DFT results

At the WC level, a neutral interstitial N atom in CsCl-type CaPd (space group Pm-3m, no. 221) (32 atoms per supercell) shows a mean density of states in a window of roughly ±0.4 eV centred on EF of 0.369 states/eV per atom. At the r2SCAN+rVV10 level, a neutral Ni-on-Zn antisite (site 1 of 5) in NiY2Zn7 (space group P-4m2, no. 115) (30 atoms per supercell) shows a mean density of states in a window of roughly ±0.4 eV centred on EF of 0.556 states/eV per atom. According to optB86b-vdW, F substituting for O (5-fold site) in MgCu2O3 (space group Pmmn) (16.7% F) has a mean density of states in a window of roughly ±0.4 eV centred on EF of 0.461 states/eV per atom. At the DFT (PBEsol) level, a neutral Pt-on-Ag antisite (site 5 of 7) in Ag14PdPt (space group Amm2, no. 38) (32 atoms per supercell) shows a mean density of states in a window of roughly ±0.4 eV centred on EF of 0.351 states/eV per atom. According to DFT (r2SCAN), La2RuNi3Si4 (space group P-4m2) (remark: doubtful: differences from other cells or methods may come from unequal k-meshes, smearings or other settings) has a mean density of states in a window of roughly ±0.4 eV centred on EF of 0.449 states/eV per atom. At the rMS-RPBEl level, Bi2LaSn (space group C2/m, no. 12) shows a mean density of states in a window of roughly ±0.4 eV centred on EF of 0.593 states/eV per atom. According to rev-vdW-DF2, Ga2In4LaPd (space group P4/mmm, no. 123) has a mean density of states in a window of roughly ±0.4 eV centred on EF of 0.307 states/eV per atom. At the SOGGA level, As incorporated on the N sublattice in NTi4 (space group Cmmm, no. 65) (substituted fraction x = 1/6) shows a mean density of states in a window of roughly ±0.4 eV centred on EF of 0.940 states/eV per atom. According to optPBE-vdW, the neutral Hf vacancy in FeHfIn5 (space group Pmmm, no. 47) (28 atoms per supercell) has a mean density of states in a window of roughly ±0.4 eV centred on EF of 0.533 states/eV per atom, a net μ_spin per cell of 0.000 μB and a maximum site-projected spin moment of 1.888 μB. At the r2SCAN+rVV10 level, Pt incorporated on the Ti sublattice in orthorhombic lanthanum titanium trioxide (substituted fraction x = 1/8) shows a mean density of states in a window of roughly ±0.4 eV centred on EF of 0.410 states/eV per atom. According to r2SCAN+rVV10+SOC, Ba2NbO6Ti (space group Fm-3m, no. 225) has a mean density of states in a window of roughly ±0.4 eV centred on EF of 0.224 states/eV per atom. At the rMS-RPBEl level, a neutral In-on-As antisite in InGa2N2As (space group P3m1) (24-atom cell) (remark: doubtful: the cell isn't fully relaxed) shows a mean density of states in a window of roughly ±0.4 eV centred on EF of 0.086 states/eV per atom.